Calculated properties

Compound; Symmetry; Functional; Energy of formation [eV/atom]
monoclinic CoFe₃O₆; Cm; HSE; -1.6
monoclinic CoCrO(PO₄); C2/c; r2SCANh; -2.3
cubic GaTa₄Te₄S₄; F4̄3m; GGA-PBE; -0.7
tetragonal Ba₄MnOS₄; P4/nmm; r²SCAN; -2.2
NiBe; Fd-3m; r²SCAN; -0.2
triclinic Hg₂FeWO₆; P1̄; r2SCAN+U; -1.4
monoclinic Ca₂HfZrO₆; P2₁/c; r²SCAN; -3.6
Ba3RhI3; I4132; r²SCAN; -1.4
Rb3NiO4; I-42m; r²SCAN; -1.1
tetragonal UNpSe₅; P4₂mc; GGA-PBE; -1.0
monoclinic Li₈O(BO₃)₂; C2/c; r²SCAN; -2.3
tetragonal Ba₂Eu₂ON₂; I4/mmm; r2SCAN+rVV10; -1.1
orthorhombic NaAlSn₂S₆; Fdd2; r²SCAN; -0.8
gamma′-tetracobalt nitride; -; r²SCAN; 0.1
cubic Ba₂AcBiO₆; Fm3̄m; r2SCANh; -2.5
hexagonal RbZnAs; P6₃/mmc; r²SCAN; -0.6